DFT results

Calculations on W at the Σ5 (001) twist grain boundary in bcc Mo (1.01 solute atoms per nm²) with r2SCAN (remark: this method missed its lab check; the solute's site lies off the boundary plane) yield a segregation energy from its most stable site in bulk Mo (negative if bound) (most stable site) of 0.03 eV.